{"compound": "A15 Nb3Sn", "space_group": "Pm-3n, cubic", "system": "uniaxial strain ∥ [001]: +2.4%", "method": "r²SCAN+SOC", "density of states within about 0.2 eV of the Fermi level [states/eV per atom]": 1.139, "energy relative to the unstrained cell [meV/atom]": 2.014, "uniaxial stress, positive in tension [GPa]": 2.895}